First-principles data

We ran DFT-PBEsol on a Br_S center (site 2 of 2) in orthorhombic magnesium cadmium sulfide MgCd2S3 (Immm) (substituted fraction x = 1/15) and found that its ΔE_sub is 0.06 eV.

We ran DFT-PBEsol on a Pt_Al center in rhombohedral BiAlO3 (substituted fraction x = 1/8) and found that its total spin magnetic moment of the cell is 1 Bohr magnetons and its max. atomic spin moment m_s is 0.527 Bohr magnetons.

When the (100) surface of HfNbN2 (Pbcm) (12.2 Å film) is calculated with hybrid DFT (HSE06), the electronic density of states near the Fermi level (within about 0.2 eV) is 0.337 states/eV per atom.

When a neutral Ru-on-Cu antisite in RuCo2Cu (I-4m2) (36-atom cell) is calculated with r2SCAN+rVV10, the electronic density of states near the Fermi level (within about 0.4 eV) is 0.679 states/eV per atom, the spin polarization ratio near the Fermi energy is -22.94 %, the total spin magnetic moment of the cell is 48.57 Bohr magnetons and the max. atomic spin moment m_s is 2.096 Bohr magnetons.

We ran MS1 on Ni substituting for Li (site 1 of 2) in Li2PbF6 (R3) (1 in 8) (remark: doubtful: the moment doesn't fit the electron count, so bands are partly filled on this k-mesh) and found that its total spin magnetic moment of the cell is 1.553 Bohr magnetons and its max. atomic spin moment m_s is 1.745 Bohr magnetons.

When Au4Li3 (Immm) is calculated with DFT (r2SCAN), the bulk modulus K is 76 GPa.

We ran hybrid DFT (HSE06) on a Pb_Sb center (4-fold site) in orthorhombic barium palladium zinc antimonide BaPdZnSb2 (Cmme) (substituted fraction x = 1/12) and found that its ΔE_sub is 0.46 eV.

We ran r2SCAN+D3(BJ)-ATM on the (010) surface of CdZnO2 (Pna21) (6.9 Å film) and found that its surface energy γ is 1.15 J/m^2.

When monoclinic tantalum bismuth antimonide Ta10BiSb (C2/m) is calculated with DFT-PBEsol, the V/N is 18.3 Å^3/atom.

When the (001) surface plane of orthorhombic Co-Ni compound Co4Ni (Immm) (6.1-Å-thick slab) is calculated with PBEsol+DMFT, the max. long-lived d moment (PM state) is 1.295 Bohr magnetons, the largest instantaneous d-electron local moment is 1.780 Bohr magnetons and the QP mass enhancement is 2.935.

When tetragonal Mn-Ni-In-Ga compound Mn2Ni12InGa (I4/mmm) is calculated with optPBE-vdW, the electronic density of states near the Fermi level (within about 0.4 eV) is 1.085 states/eV per atom, the spin polarization ratio near the Fermi energy is -2.68 % and the max. atomic spin moment m_s is 3.156 Bohr magnetons.

We ran DFT (r2SCAN) on the (11-20) surface plane of trigonal CdZn3Se2Te2 (P3m1) (6.3-Å-thick slab) and found that its surface energy γ is 0.24 J/m^2.

When a sheet of triclinic tin gold fluoride SnAu2F8 (P-1) (number of layers: 1) is calculated with r2SCAN+D3(BJ), the mean distance to the closest neighbouring atom is 1.937 Å, the vertical distance between the top and bottom atoms is 3.113 Å, the a-axis length is 4.885 Å and the lattice constant b is 7.710 Å.

We ran DFT-PBEsol on cubic titanium aluminum gallium carbide Ti6AlGaC (F-43m) and found that its magnetic moment is 0.21 μ_B/atom.

We ran DFT-PBEsol on a F_O center (2-fold site) in monoclinic tungsten indium oxide WInO4 (P21/c) (substituted fraction x = 1/16) and found that its ΔE_sub is 0.60 eV.

We ran PET-OMat-S (machine-learned potential) on a neutral Zr vacancy in C15 ZrCo2 (Fd-3m) (24-atom cell, Co-rich) and found that its E_f is 0.57 eV.

When Ti8CO4 (P-4m2) is calculated with MS-PBEl, the electronic density of states near the Fermi level (within about 0.4 eV) is 0.626 states/eV per atom.

We ran rVV10 on a sheet of monoclinic manganese vanadium sulfide MnV2S6 (C2/m) (2-layer-thick film) (remark: doubtful) and found that its cleavage energy is 0.48 J/m^2.

We ran DFT (r2SCAN) on trigonal InAl5N5P (P3m1) and found that its electronic density of states near the Fermi level (within about 0.4 eV) is 0.042 states/eV per atom.

We ran DFT-PBEsol on a neutral Va_Y center in rhombohedral yttrium indium selenide YInSe3 (R3c) (30-atom cell, μ_i = μ_i(pure element)) and found that its E_f is 6.13 eV.

We ran DFT (r2SCAN) on the (010) surface of Sc3P2 (Pnma) (7.5 Å film) and found that its calculated E_g is 0.00 eV.

When the (001) surface plane of scheelite-type potassium tetraoxotechnetate(VII) (I41/a) (9.4-Å-thick slab) is calculated with DFT-PBEsol, the ionization energy is 7.67 eV.

We ran DFT-PBEsol on orthorhombic iron silicide Fe5Si3 (Cmmm) and found that its formation enthalpy is -0.53 eV/atom. When Fe5Si3 (P63/mcm) is measured, the formation enthalpy is -245 kJ/mol (298 K).

We ran DFT-PBEsol on the (100) surface plane of tetragonal Au-Ag compound Au3Ag (I4/mmm) (8.1-Å-thick slab) and found that its calculated E_g is 0.00 eV.